| Crystal | Symmetry | Case | Method | Result |
|---|---|---|---|---|
| (331)-oriented cubic Hf3WOs2N surface | #227 | - | r2SCAN meta-GGA | surface energy 2.95 J/m² |
| RbCu3O4 | P4/mmm | (001) surface | r2SCAN+U+rVV10 | surface energy 0.37 J/m² |
| orthorhombic CuTaSe2 | #58 | - | r2SCAN+rVV10 | volume 18.4 Å³ per atom |
| tetragonal Rh2TiGe | #139 | - | r2SCAN meta-GGA | bulk modulus 222 GPa |
| TiRu2OsAl2 | Cmmm | - | r2SCAN meta-GGA | magnetic moment 0.00 μB per atom |
| Ba2(PO4)I | Pbca | - | r2SCAN+rVV10 | formation energy -3.02 eV per atom |
| trigonal Cs3Y6Sb2AsTe6 | #162 | - | r2SCAN+rVV10 | formation energy -1.61 eV per atom |
| BaTe3O9 | Pnma | - | HSE06 hybrid DFT | calculated least direct gap 3.47 eV; calculated band gap with spin-orbit coupling 3.47 eV; density 5.36 g/cm³; energy above competing phases 30 meV/atom |